Computed values

DFT-r2SCAN predicts that Ni₃EuN₃ [No. 15] has a calculated band-gap energy of 0.00 eV.
DFT-r2SCAN gives calcium selenate (CaSeO₄) [No. 15] a calculated band-gap energy of 1.82 eV.
r2SCAN+rVV10 gives Bi4TeS5 [P21/m] a calculated band-gap energy of 1.27 eV.
DFT-HSE06 predicts that Li15Au [P-6m2] has a calculated band-gap energy of 0.00 eV.
When AlN (wurtzite, P63mc) is measured, the band gap is 6.2 eV (300 K, direct). DD-r2SCANH gives aluminum nitride (AlN) [No. 166] a calculated band-gap energy of 0.32 eV.
In experiments on V2O5 (phase not stated), the optical gap is 2.2 eV (undoped). DD-r2SCANH predicts that vanadium pentoxide (V₂O₅) [No. 8] has a calculated band-gap energy of 2.02 eV.
r2SCAN+U gives WCu₃La₄O₁₂ [No. 194] a calculated band-gap energy of 1.49 eV.
DFT-HSE06 predicts that Sr₅GeP₂ [No. 14] has a calculated band-gap energy of 0.78 eV.
DFT-HSE06 predicts that dolomite calcium magnesium carbonate has a calculated band-gap energy of 7.21 eV.
DFT-HSE06 predicts that BNO₄ [No. 57] has a calculated band-gap energy of 5.25 eV.
DFT-PBEsol gives Mn₇Nb₄Zr₂ [No. 166] a calculated band-gap energy of 0.00 eV.
DFT-r2SCAN gives B₃C₁₀N₃ [No. 8] a calculated band-gap energy of 0.59 eV.